Calculated properties

DFT (r2SCAN) run on AlZr4S8 (F-43m, cubic) finished: Drude plasma frequency = 1.77 eV, v_F,rms = 3.00 ×10⁵ m/s, λ × ρ_0 = 51.7 ×10⁻¹⁶ Ω m²